DFT results

| compound | space group | system | method | remark | largest spin moment on one atom [μB] | measured |
|---|---|---|---|---|---|---|
| clinopyroxene FeGe2NaO6(001) surface | - | d_slab = 5.3 Å | r²SCAN+rVV10 | not the ground state | 3.865 | - |
| ilmenite-type nickel titanium oxide | - | - | AM05+U | - | 1.732 | ordered moment 2.25 μB (ilmenite, for Ni) |
| orthorhombic europic fluoride(100) surface | - | d_slab = 9.9 Å | DFT-r2SCAN | - | 5.970 | - |
| rock-salt GaN | Fm-3m | W substituting for Ga, 1 in 16 | r²SCAN+D3(BJ)-ATM | - | 1.605 | - |
| cubic FeGaHfIr(110) surface | F-43m | d_slab = 8.7 Å | HSE03 | - | 3.217 | - |
| trigonal CrF6Tl2(11-20) surface | P-3m1 | d_slab = 8.7 Å | DFT-r2SCAN | - | 1.740 | - |
| DyAlO3 | Pnma | (001) surface, 10.3 Å film | DFT-PBEsol | doubtful | 4.837 | - |
| orthorhombic CoF3Na | Pnma | - | DFT-HSE06 | not the ground state | 2.744 | ordered moment 3.4 μB (for Co, 4.2 K) |
| orthorhombic BaCuK2N6O12 | Fmmm | - | r²SCAN+D3(BJ) | - | 0.554 | - |
| trigonal Na3Bi (trisodium bismuthide) | P-3c1 | Ge(Bi) center, substitution level 1/6 | DFT-PBEsol | doubtful: differences from other cells or methods may come from unequal k-meshes, smearings or other settings | 0.312 | - |
| rhombohedral CoFeMn2(11-20) surface | R3m | d_slab = 6.1 Å | DFT-PBEsol | doubtful | 2.873 | - |
| tetragonal FMnRaSb(100) surface | P4/nmm | d_slab = 4.5 Å | HSE03 | not the ground state | 4.048 | - |
| triclinic F12NiTa2 | P-1 | - | r²SCAN+rVV10 | - | 1.775 | - |
| monoclinic F5Li2MoO | Cm | neutral V(F) center (site 2 of 3), cell size N_atoms = 27 | CAM-B3LYP | doubtful: differences from other cells or methods may come from unequal k-meshes, smearings or other settings | 0.961 | - |
| CrSCl | Pmmn | sheet, 2 layers | LDA+U | - | 3.117 | - |
| tetragonal O4SnV | I41md | - | DFT-r2SCAN | - | 0.895 | - |